DFT results

Calculations on the Ar_i defect in Al2AsSb (P-4m2, no. 115) (ordered alloy) with DD-RSH-CAM yield a d_min(Ar–As), q = +2 of 2.78 Å.